DFT results

trigonal Ni6BSi2 (No. 157), gallium substitutional on silicon, substitution level 1/6 by optB88-vdW => density of states within about 0.4 eV of the Fermi level 0.504 states/eV per atom
trigonal V8Nb3Zr (No. 156), iron substitutional on vanadium (site 2 of 4), substitution level 1/24 by LDA => density of states within about 0.4 eV of the Fermi level 1.130 states/eV per atom